Simulation summary

Compound & Space group & Case & Functional & Remark & ⁶⁷Zn Fermi contact parameter a [MHz] & b(⁶⁷Zn) (hyperfine convention A∥ = a + 2b) [MHz] \\
\hline
wurtzite ZnO & P63mc & vacancy of Zn next to interstitial H, charge 0, spin 1/2, about C1 symmetry, nucleus: Zn with 4 O at 1.94 to 2.00 Å, 2.0 Å from the atom with the most spin, the higher in isotropic coupling's size of 2 such & PBEsol on HSE06 geometries & the isotropic part lacks core polarization & -13.1 & -2.13 \\